First-principles data

Compound	Space group	Functional	Result
SrV$_{2}$(PO$_{4}$)$_{2}$·2H$_{2}$O	C2/m	r2SCAN+U	occupation n_3d per V atom 3.5; mean energy of the filled vanadium 3d states measured from the valence band edge -1.00 eV; occupation n_1s per H atom 0.4; mean energy of the filled hydrogen 1s states measured from the valence band edge -10.46 eV; occupation n_3p per P atom 1.1; mean energy of the filled phosphorus 3p states measured from the valence band edge -7.62 eV
CaPdZn$_{2}$	Pnma	DFT (r2SCAN)	small-sphere absorption in water over the 400–700 nm range 25 μm²/μm³; small-sphere absorption in water over the 700–1350 nm range 4.7 μm²/μm³
Na$_{3}$HoI$_{6}$	C2	r2SCAN+rVV10	average QTAIM charge of Na 0.86 e; average QTAIM charge of Ho 1.92 e; average QTAIM charge of I -0.75 e
Sc$_{2}$S$_{2}$BrCl	Pmm2	r2SCAN+rVV10 shifted to the HSE06 gap	photon energy hν at the 1 per micron onset of direct absorption 3.40 eV; computed absorption onset energy minus bandgap 0.34 eV; photon energy hν at the 10 per micron onset of direct absorption 3.71 eV; direct-transition absorption coefficient α(589 nm) 0.00 per μm; photovoltaic efficiency limit of a 0.5 μm film from direct optical transitions 1.6 %
K$_{2}$MoCl$_{6}$	C2/m	r2SCAN+U+rVV10	paramagnetic Curie temperature θ$_{p}$ -2.9 K
MnCrTi$_{3}$(PO$_{4}$)$_{6}$	P1	r2SCAN+U	occupation n_3p per P atom 1.0; mean energy of the filled phosphorus 3p states measured from the valence band edge -5.44 eV; occupation n_2p per O atom 5.0; mean energy of the filled oxygen 2p states measured from the valence band edge -3.19 eV
Ca$_{3}$Ir$_{3}$Si$_{8}$	F$\bar{4}$3m	DFT (r2SCAN)	DOS at E$_{F}$ with SOC 0.36 per eV per atom; cohesive energy E$_{c}$ including the spin-orbit interaction 5.08 eV per atom
Li$_{8}$Sb$_{2}$Po	Immm	DFT (r2SCAN)	effective mass of electrons 0.39 m₀
Zr$_{6}$SnN	R$\bar{3}$	DFT (r2SCAN)	B$_{0}$ 118 GPa
ReO$_{3}$Cl	P2$_{1}$/c	r2SCAN+rVV10	mean Re Bader volume 11.5 Å^3; mean O Bader volume 16.3 Å^3; mean Cl Bader volume 28.8 Å^3
BaGe$_{2}$P$_{2}$	P4$_{2}$mc	r2SCAN shifted to the HSE06 gap	computed absorption onset energy minus bandgap 0.59 eV; photon energy hν at the 10 per micron onset of direct absorption 2.09 eV; direct-transition absorption coefficient α(589 nm) 10 per μm; photovoltaic efficiency limit of a 0.5 μm film from direct optical transitions 16.4 %
Hf$_{3}$NbMn$_{4}$	Pmmm	r2SCAN with spin–orbit coupling	magnetocrystalline anisotropy constant 2.79 MJ/m³; magnetic anisotropy energy (MAE) 0.58 meV per magnetic atom; μ₀H_K 13 T; magnetic hardness parameter κ 3.56; upper bound on (BH)_max 55 kJ/m³; spin-only magnetisation 0.53 T
SrCa$_{5}$Mg$_{6}$	Cmmm	DFT (r2SCAN)	wavelength of the dip in reflectivity 400 nm; reflectance at the dip 53 %
CsBa$_{2}$Zn$_{2}$F$_{9}$	R3m	DFT (r2SCAN)	effective mass of conduction electrons within the a–b plane 0.49 m₀; conduction-band effective mass along c 0.56 m₀
Zr9Mo4Ni	P63/mmc	DFT (r2SCAN)	mean Zr Bader volume 18.7 Å^3; mean Mo Bader volume 22.9 Å^3; mean Ni Bader volume 22.6 Å^3
Sr(HF$_{2}$)$_{2}$	Fddd	DFT (r2SCAN)	ΔE$_{f}$ -2.8 eV per atom
CsHS$_{2}$O$_{7}$	P$\bar{1}$	DFT (r2SCAN)	average QTAIM charge of Cs 0.95 e; average QTAIM charge of H 0.68 e; average QTAIM charge of S 3.97 e; average QTAIM charge of O -1.37 e
Mg$_{4}$CuZn$_{2}$	R$\bar{3}$m	DFT (r2SCAN)	small-sphere absorption in water over the 400–700 nm range 11 μm²/μm³; small-sphere absorption in water over the 700–1350 nm range 4.0 μm²/μm³
CeBi2O4Cl	No. 123	r2SCAN+U	Bi–O nearest-neighbor distance 2.25 Å; Ce–O nearest-neighbor distance 2.46 Å; Bi–Cl nearest-neighbor distance 3.40 Å
C$_{9}$H$_{10}$N$_{2}$S$_{2}$	P$\bar{1}$	r2SCAN+rVV10	ΔE$_{f}$ 0.0 eV per atom
GdPaTe$_{4}$	Imm2	r2SCAN+rVV10	magnetic moment per atom 1.4 μB/atom
Hf$_{5}$MnSb$_{2}$	I4/mcm	DFT (r2SCAN)	magnetic moment per atom 0.2 μB/atom
Cs$_{2}$SnO$_{2}$	P2$_{1}$2$_{1}$2$_{1}$	r2SCAN+rVV10	effective mass of electrons 1.70 m₀
AgSnF6	P-1	DFT (r2SCAN)	B$_{0}$ 23 GPa